Computed values

orthorhombic In4Te2S (P21212, #18) (temperature: 300, doping: 19) was studied in r²SCAN, where its Nv*K* (n-type, 10¹⁹ cm⁻³, 300 K) equals 0.9, its best-to-worst-axis S²σ ratio at room temperature, at the electron concentration that maximises the best-axis S²σ equals 1.4, its p-type complexity factor Nv*K* at room temperature and p = 10¹⁹ cm⁻³ equals 1.1 and its ratio of the maximum p-type power factor along the best axis to the worst-axis power factor at the same carrier concentration and 300 K equals 2.4.